Task: estimate the r²SCAN result for AuSbAs (No. 198) (4 GPa).
Answer: density of states within about 0.4 eV of the Fermi energy 0.372 states/eV per atom

Q: What does r²SCAN+D3(BJ) give for As4Se2S3 (C2/c)?
A: The median optical transition energy E_med is 4.033 eV.

Task: estimate the PBEsol result for Zn3SeTe2 (C222) (+1.5% biaxial strain in the (001) plane).
Answer: E(ε) − E(0) 2.568 meV/atom, mean biaxial stress (tension positive) 1.341 GPa and directionally averaged hole effective mass (harmonic mean) 0.308 m_e

Q: What does PBEsol give for Rb4O8ICl3 (No. 44) (+1% axial strain in the [010] direction)?
A: The computed energy band gap is 1.4 eV.